DFT results

| Compound | Symmetry | Theory | Remark | Mixing enthalpy with respect to P21/m Sb₂SSeTe and P21/m Bi₂SSeTe [meV per atom] |
|---|---|---|---|---|
| Bi₃SbS₂Se₂Te₂ | Pm | r2SCAN-L | doubtful: it includes the strain energy of another functional's geometry | 9.948 |